compound & case & theory & remark & quadrupole coupling C_Q of ¹⁷O [MHz] & field-gradient asymmetry η \\
\hline
low-density a-InGaZnO₄ (ρ = 5.24 g/cm³) & O atom (bonded to 2 In and 2 Zn; 2.90 Å from the defect) at an O vacancy (charge 0; the missing O was bonded to 2 In and 1 Zn; nearest metals In at 1.6 Å, In at 1.7 Å, Zn at 2.2 Å, Ga at 3.2 Å and Zn at 3.3 Å) & DFT (r2SCAN) & such values missed their lab check; a learned potential made the glass & -1.67 & 0.52 \\